DFT results

MACE-MPA-0 (machine-learned potential) gives AuCo4Ta [F-43m] a bulk modulus of 233 GPa. GGA-PBEsol predicts that FeMnSi2 [Fm-3m] has a bulk modulus of 256 GPa. GGA-PBEsol gives ordered Ba0.5Sr0.5PbSe2 [P2/m] a bulk modulus of 48 GPa. WC predicts that ordered Mg0.5Cd0.5Te [P-4m2] has a bulk modulus of 40 GPa.